Task: estimate the r²SCAN+rVV10 result for the polar orthorhombic Pca21 phase of HfO2 with sulfur on 1.56% of the anion sites (no applied stress or strain, modeled with a Hf32O63S cell).
Answer: mean Born effective charge of Hf 5.21 e, mean Born effective charge of O -2.62 e and mean Born effective charge of S -1.84 e

Task: estimate the TASK on r²SCAN geometries result for AlAs (space group F-43m) doped with 6.8×10²⁰ cm⁻³ Si occupying 3.12% of the As sublattice (neutral dopants arranged periodically, fixed undoped r2SCAN cell, without spin-orbit interaction) (remark: the same calculation in HSE06 missed its lab check).
Answer: optical effective mass (undoped host with as many holes in rigid bands) 0.554 m_e and unscreened plasma energy (undoped host with as many holes in rigid bands) 1.30 eV

Q: What does DFT (PBEsol) give for the band of the C-C stretch of CH3 bonded to C (2 modes per cell) at the reacting site after the step ZnEt* → Zn* + Et* (earlier: ZnEt2 dissociates at its bond to Et) on bare (111)-oriented Ir (1.0 nm² per periodic cell) (remark: not checked against measurements; the product may have lower forms)?
A: The infrared intensity (per cell, field normal to the surface) is 2.1 km/mol.

Task: estimate the PW6B95-D3(BJ)//ωB97X-D3(BJ) result for an intermediate of the gas-phase ligand exchange MoCp2Cl2 + AlCl3 → MoCpCl3 + AlCpCl2 (spin singlet, original and newly formed bonds coexisting) (remark: not checked against measurements; spin-contaminated).
Answer: enthalpy at 298 K relative to the separated reactants 40.5 kJ/mol

Q: What does rev-vdW-DF2 give for C5H5 adsorbed on the (111) surface of copper?
A: The shortest bond from adsorbate C to surface Cu is 2.18 Å and the longest C-C bond length within the adsorbate is 1.45 Å.

Q: What does r2SCAN meta-GGA give for an O atom (bonded to 3 Ga; 2.15 Å from the defect) at interstitial H (charge +1; as a hydroxyl; nearest metals Ga at 2.4 Å, Zn at 2.5 Å, Zn at 2.6 Å, Ga at 2.8 Å and Ga at 3.1 Å) in Ga-Zn-O in the amorphous phase (Ga:Zn at. ratio 2:1) (remark: such values missed their lab check; a learned potential made the glass)?
A: The quadrupole coupling C_Q of ¹⁷O is 5.10 MHz and the field-gradient asymmetry η is 0.33.

Q: What does ωB97M-V//ωB97X-D3(BJ) give for the gas-phase dissociation Mg(OH)(acac)⁺ → Mg(OH)⁺ + acac (acac: acetylacetonato) (remark: not checked against measurements)?
A: The dissociation energy at 0 K is 4.02 eV.

Q: What does r2SCAN meta-GGA give for interstitial Cl in MoP (space group P-6m2) (most stable site, Cl next to 3 Mo and 6 P)?
A: The shortest Cl-Mo distance is 2.20 Å, the shortest Cl-P distance is 2.60 Å and the distance of Cl from the nearest ideal Mo site is 1.87 Å.

Task: estimate the r²SCAN+rVV10 result for WOCl4 adsorbed on bare Rh(111) (coverage 1.01 per nm², intact) (remark: this method missed its lab check; partly dissociated, with a bond stretched by over 18%; at best metastable, as a reacted form is lower in r2SCAN+rVV10).
Answer: adsorption energy (negative if bound) -3.80 eV

Q: What does HSE06-D3(BJ) on r²SCAN+rVV10 geometries give for ZrSSe/ZrSe2 heterobilayer (top/bottom) in AbC/AcB stacking, upper layer Se-Zr-S bottom to top (stacking sequence read from the bottom up, capital letters denote anions, lattice-matched by strain) (remark: not checked against measurements)?
A: The electrostatic potential step (vacuum above minus below) is 134.8 mV.

Task: estimate the DFT (PBEsol) result for the band of the Hf-O stretch of OH bonded to Hf (the 3rd highest in wavenumber of 3 such; one mode per cell) at the reacting site after the step O-Hf(C5H5)(OH)2* + H2O → O-Hf(OH)3* + CpH (earlier: HfCp(NMe2)3 binds at O-H and loses NMe2 as HNMe2, then H2O replaces the grafted group's NMe2 with OH, releasing HNMe2 (twice)) on α-cristobalite SiO2(101) with 4.9 single silanols per nm² (1.6 nm² cell) (remark: the product may have lower forms).
Answer: mean length of the stretching bonds 2.007 Å

Q: What does HSE06-D3(BJ) on r²SCAN+rVV10 geometries give for one Xe atom on free-standing monolayer h-BN with a 16-atom hole (four rings, fused as in pyrene) whose 10 rim atoms each carry one H (saddle-point configuration for permeation, upper denotes one of the optimized defect's two different faces)?
A: The theoretical gap between the filled and empty levels at Γ (in a periodic sheet of 122 atoms) is 5.77 eV.

Task: estimate the LC-ωPBE-D3(BJ)/SMD//B3LYP-D4 result for hydrolytic cleavage of the silicon–oxygen bond of the SiO2 model compound Si(OSiH3)(OH)2-OSiH3 by H2O in an aqueous medium (+4 explicit H2O, pure H2O, associative) (remark: this method missed its lab check).
Answer: Gibbs energy of the reactant complex relative to the separated reactants (25 °C) 15.6 kJ/mol, Gibbs energy of the first transition state relative to the separated reactants (Si-O forms, 25 °C) 64.9 kJ/mol, Gibbs energy of the first intermediate relative to the separated reactants (adduct, 25 °C) 57.8 kJ/mol, Gibbs energy of the second transition state relative to the separated reactants (2 H transfers, 25 °C) 78.7 kJ/mol, Gibbs energy of the second intermediate relative to the separated reactants (adduct, 25 °C) 79.9 kJ/mol and Gibbs energy of the third intermediate relative to the separated reactants (adduct, 25 °C) 75.4 kJ/mol

Q: What does RPBE ΔSCF on r²SCAN+rVV10 geometries give for an F atom (in C4HF6; bonded to C; F-C 1.34 Å; one of 4 alike) of reacted hexafluorobutadiene (turned into C4HF6 (with H from the slab, on Ru)) on Ru(0001)-(1×1)-H with H in all fcc hollows (θ = 0.99 nm⁻²) (remark: not checked against measurements; other products may be lower)?
A: The core-level F 1s binding-energy shift (relative to F bonded to C in gaseous C4F6, a weighted mean over 6 such atoms, after adding the adsorbate-free surface's work function) is -2.24 eV.

Task: estimate the BEEF-vdW on rev-vdW-DF2 geometries result for an ordered monolayer of the carboxylic acid C13H26O2 (R-COOH → RCOO* + ½ H2, R = dodecyl) on Pt(111) (clean surface) (remark: this kind of calculation missed its lab check).
Answer: packing density with the lowest energy per molecule (out of 3.75, 4.28 and 5) 4.28 molecules/nm²

Task: estimate the harmonic transition-state theory on RPBE//rev-vdW-DF2 result for the reaction cyclo[CCHCH2CHCHCHCHCH]* → cyclo[CCCH2CHCHCHCHCH]* + H* on Al/Cu-terminated θ-CuAl2(101).
Answer: log10 of the forward rate constant in s⁻¹ (200 °C) 3.9, log10 of the forward rate constant in s⁻¹ (300 °C) 5.5, log10 of the forward rate constant in s⁻¹ (400 °C) 6.7 and log10 of the backward rate constant in s⁻¹ (300 °C, per site at unit coverages) 4.9

Q: What does r²SCAN with semicore states give for an O atom (bonded to 2 In and 1 Zn at 1.92 to 2.13 Å) in amorphous In-Ga-Zn oxide (In:Ga:Zn = 2:1:2) (defect-free, quenched sample 6) (remark: such values missed their lab check; a learned potential made the glass)?
A: The quadrupole coupling C_Q of ¹⁷O is 2.85 MHz.

Task: estimate the rev-vdW-DF2 result for the reaction AlH* → Al* + H* on Al-terminated Ni2Al3(10-11).
Answer: Al-H distance in the transition state (breaking bond) 2.78 Å, magnitude of the transition state's imaginary frequency (rigid slab) 359 cm-1, net Bader charge on the adsorbate in the transition state -0.64 e and zero-point correction to the forward barrier -0.04 eV

Q: What does LAK on r²SCAN geometries give for an In atom (bonded to 5 O; 3.51 Å from the defect) at an O vacancy holding one H (charge +1; as H on metal; the missing O was bonded to 3 In; nearest metals In at 2.1 Å, In at 2.3 Å, In at 2.5 Å, Zn at 3.4 Å and In at 3.5 Å) in amorphous In-Ga-Zn oxide (In:Ga:Zn = 5:1:6) (remark: such values missed their lab check, which had only other elements; a learned potential made the glass)?
A: The quadrupole coupling C_Q of ¹¹⁵In is -141 MHz.

Q: What does r2SCAN meta-GGA give for a B–Be defect pair (B_Ga–Be_i) in Ga1 N1 (charge +2, Cs symmetry, local vibrational mode: the 4th highest of 13, shared by the defect's Be and B)?
A: The angle of the motion from the c axis (for the defect's Be) is 35 degrees.

Q: What does r2SCAN meta-GGA give for an O atom (bonded to 2 In and 2 Ga; 2.47 Å from the defect) at an O vacancy holding two H (charge 0; as two H on metals; the missing O was bonded to 3 In and 1 Ga; nearest metals Ga at 2.1 Å, In at 2.2 Å, In at 2.2 Å, In at 2.3 Å and In at 3.6 Å) in In-Ga-O in the amorphous phase (In:Ga at. ratio 3:1) (remark: such values missed their lab check; a learned potential made the glass)?
A: The quadrupole coupling C_Q of ¹⁷O is -3.33 MHz and the field-gradient asymmetry η is 0.57.

Q: What does r2SCAN meta-GGA give for interstitial Pd diffusion in Al1 N2 Ti1 (space group I41/amd) (alloy with an ordered atomic arrangement)?
A: The Bader charge of Pd (at the transition state) is -0.27 e, the magnetic moment of Pd (at the transition state) is 0 μB, the relaxation volume (at the transition state) is 26.9 Å³, the shortest Pd-N distance (at the transition state) is 1.88 Å, the shortest Pd-Al distance (at the transition state) is 2.07 Å and the shortest Pd-Ti distance (at the transition state) is 2.17 Å.

Q: What does r2SCAN meta-GGA give for vacancy-compensated Ga-doped Hf0.75Zr0.25O2 (monoclinic, P21/c) with 12.5% Ga on cation sites and 3.12% vacancies on O sites (zero external stress, random alloy modelled by one Hf21Zr7Ga4O62 SQS) (remark: not checked against measurements)?
A: The mean optical permittivity is 4.48.

Q: What does HSE06 ΔSCF on r²SCAN geometries give for a Sc–Si defect pair (Sc_Al–Si_Al) in Al1 N1 (charge +1, atom: Si with 4 N at 1.75 to 1.78 Å, part of the defect) (remark: such values missed their lab check; the frozen core may make Si's shifts 10 to 20% too large)?
A: The core-level Si 2p binding-energy shift (relative to Si on Al's site at charge +1) is -0.12 eV.